detailed balance with unit sticking on r²SCAN+rVV10//rev-vdW-DF2 predicts that Al(CH3)2Cl adsorbed on Al-terminated Ni2Al3(10-11) (remark: the same calculation in rev-vdW-DF2 missed its lab check on binding energies) has a log10(k_des/s⁻¹) at 200 °C of -1.0, a log10(k_des/s⁻¹) at 300 °C of 2.3 and a log10(k_des/s⁻¹) at 400 °C of 4.5.